Simulation summary

Task: estimate the optB88-vdW//rev-vdW-DF2 result for CH3CH2C(O)CCCHCHC* → CH3CH2C(C)O* + CCHCHC* on Mo(321) (remark: the same calculation in rev-vdW-DF2 missed its lab check).
Answer: forward activation barrier from the adsorbed reactant 0.93 eV

Task: estimate the rev-vdW-DF2 result for the elementary step CH3CHC* + * → CH2CHC* + H* on tetragonal MoSi2(112) with Si termination (remark: this method missed its lab check; the surface itself rearranges).
Answer: forward activation barrier from the adsorbed reactant 0.64 eV

Q: What does r2SCAN+rVV10//rev-vdW-DF2 give for the surface reaction CHCHC_ads → CHC_ads + CH_ads on Rh(111) with a N precoverage of 4.0 × 10¹⁴ atoms/cm² (1.01 nm² cell) (remark: the same calculation in rev-vdW-DF2 missed its lab check on clean surfaces' barriers; the slab's lower magnetic state isn't used)?
A: The forward activation barrier from the adsorbed reactant is 1.28 eV, the transition-state energy relative to the separately adsorbed products is 1.07 eV and the change in apparent activation energy relative to the clean surface, both measured from the gas phase is 0.52 eV.

Task: estimate the r2SCAN+rVV10//rev-vdW-DF2 result for CH2C(C)CH* → CH2CC* + CH* on Ru(0001) (remark: the same calculation in rev-vdW-DF2 missed its lab check).
Answer: forward activation barrier from the adsorbed reactant 0.85 eV

Task: estimate the rev-vdW-DF2 result for decomposition of surface-bound cyclo[CH(SiCl2)CHCHCHCH] to surface cyclopentadienyl and surface SiCl2 on CoSi(100) terminated by both Co and Si (remark: this method missed its lab check).
Answer: forward activation barrier from the adsorbed reactant 0.64 eV

Task: estimate the RPBE//rev-vdW-DF2 result for the loss of one H atom from adsorbed Ir(CH2CHCHCH2) to the Ir(211) surface, leaving Ir(CH2CHCCH2)* and H*.
Answer: forward activation barrier from the adsorbed reactant 0.92 eV

Task: estimate the RPBE//rev-vdW-DF2 result for the reaction NH* → H* + N* on N-terminated ε-TaN(10-11).
Answer: forward activation barrier from the adsorbed reactant 1.62 eV

Q: What does r2SCAN+rVV10//rev-vdW-DF2 give for dissociation of adsorbed SiHI3 into SiI3* and H* on Si-terminated CoSi2(111) (remark: the same calculation in rev-vdW-DF2 missed its lab check; the saddle is mainly another motion than the bond's breaking)?
A: The forward activation barrier from the adsorbed reactant is 0.16 eV and the apparent activation energy relative to the gas-phase reactant is -0.50 eV.

Q: What does RPBE//rev-vdW-DF2 give for the reaction COH* → CO* + H* on Al/Ir-terminated IrAl(110) (remark: the saddle is mainly another motion than the bond's breaking)?
A: The forward activation barrier from the adsorbed reactant is 0.82 eV.

Task: estimate the rev-vdW-DF2 result for the loss of one H atom from adsorbed CH3C(CH3)NC(CH3)NC(CH2)CH2 to the Cu(111) surface, leaving CH3C(CH2)NC(CH3)NC(CH2)CH2* and H* (remark: this method missed its lab check).
Answer: forward activation barrier from the adsorbed reactant 0.67 eV

Task: estimate the optB88-vdW//rev-vdW-DF2 result for H elimination from adsorbed cyclo[CH2CH2CH2CHCH] to adsorbed cyclo[CH2CH2CHCHCH] plus adsorbed H on the Si-terminated NiSi2(111) surface (remark: the same calculation in rev-vdW-DF2 missed its lab check).
Answer: forward activation barrier from the adsorbed reactant 1.06 eV and apparent activation energy relative to the gas-phase reactant -0.22 eV

Q: What does optB88-vdW//rev-vdW-DF2 give for the reaction CH3I* → CH3* + I* on Si-terminated NbSi2(10-12) (remark: the same calculation in rev-vdW-DF2 missed its lab check)?
A: The forward activation barrier from the adsorbed reactant is 0.68 eV and the apparent activation energy relative to the gas-phase reactant is -0.01 eV.

Task: estimate the RPBE//rev-vdW-DF2 result for NHNH* → NHN* + H* on the Mo/N-terminated β-Mo2N(001) surface.
Answer: forward activation barrier from the adsorbed reactant 1.11 eV and apparent activation energy relative to the gas-phase reactant -1.43 eV

Q: What does optB88-vdW//rev-vdW-DF2 give for dissociation of adsorbed AlHCl2 into AlCl2* and H* on Al-terminated Al3Ti(110) (remark: the same calculation in rev-vdW-DF2 missed its lab check)?
A: The forward activation barrier from the adsorbed reactant is 0.42 eV and the apparent activation energy relative to the gas-phase reactant is -1.48 eV.

Task: estimate the RPBE//rev-vdW-DF2 result for the dissociation of adsorbed PF into F and P adatoms on Si-terminated IrSi(011) (lattice constants b < a < c).
Answer: forward activation barrier from the adsorbed reactant 0.24 eV

Q: What does optB88-vdW//rev-vdW-DF2 give for the reaction CO* → C* + O* on Ni/Si-terminated NiSi(111) precovered with 13.0 Si per nm² (1.16 nm² cell) (remark: the same calculation in rev-vdW-DF2 missed its lab check on clean surfaces' barriers; the surface itself rearranges)?
A: The forward activation barrier from the adsorbed reactant is 0.51 eV, the transition-state energy relative to the separately adsorbed products is 2.11 eV and the apparent activation energy relative to the gas-phase reactant is 0.22 eV.

Q: What does rev-vdW-DF2 give for the reaction Ti(NH3)I* → Ti(NH2)(HI)* on N/Ti-terminated TiN(100) (remark: this method missed its lab check; the barrier may be too low, as DFT didn't follow the whole path)?
A: The forward activation barrier from the adsorbed reactant is 2.26 eV.

Q: What does RPBE//rev-vdW-DF2 give for dissociation of cyclo[CH(SiH)CHCHCHCH]* into cyclo[CH(Si)CHCHCHCH]* and H* on the Ru/Si-terminated (110) slab of CsCl-type RuSi?
A: The forward activation barrier from the adsorbed reactant is 0.80 eV.

Task: estimate the r2SCAN+rVV10//rev-vdW-DF2 result for the reaction Al(C2H5)3* → Al(C2H5)2* + C2H5* on Al/Ni-terminated NiAl(110) precovered with 4.3 CO per nm² (0.94 nm² cell) (remark: the same calculation in rev-vdW-DF2 missed its lab check on clean surfaces' barriers; it may split as it lands).
Answer: forward activation barrier from the adsorbed reactant 0.16 eV

Task: estimate the RPBE//rev-vdW-DF2 result for the dissociation of adsorbed SiICH3 to adsorbed CH3 and SiI on Si-terminated TiSi(210) (lattice constants b < c < a).
Answer: forward activation barrier from the adsorbed reactant 1.37 eV

Q: What does r2SCAN+rVV10//rev-vdW-DF2 give for the loss of one F atom from adsorbed AlH3F to the W(110) surface, leaving AlH3* and F* (remark: the same calculation in rev-vdW-DF2 missed its lab check)?
A: The forward activation barrier from the adsorbed reactant is 1.16 eV.

Task: estimate the RPBE//rev-vdW-DF2 result for the elementary step CH3N* → CH2N* + H* at the Al/Co-terminated (110) surface of CoAl.
Answer: forward activation barrier from the adsorbed reactant 0.51 eV

Task: estimate the RPBE//rev-vdW-DF2 result for the HfSi(210) surface reaction SiH3CH3* → SiH2CH3* + H* (Si-terminated slab, cell edges b < c < a).
Answer: forward activation barrier from the adsorbed reactant 0.20 eV and apparent activation energy relative to the gas-phase reactant -0.29 eV

Task: estimate the optB88-vdW//rev-vdW-DF2 result for CH3C* dissociation into CH3* and C* on the Al/Sc-terminated Al3Sc(111) surface (remark: the same calculation in rev-vdW-DF2 missed its lab check).
Answer: forward activation barrier from the adsorbed reactant 1.68 eV

Q: What does RPBE//rev-vdW-DF2 give for the reaction Mo(N(CH3)2)2* → Mo(CH3NCH2)(N(CH3)2)* + H* on Si-terminated Mo3Si(110) (remark: the barrier may be too low, as DFT didn't follow the whole path)?
A: The forward activation barrier from the adsorbed reactant is 0.79 eV.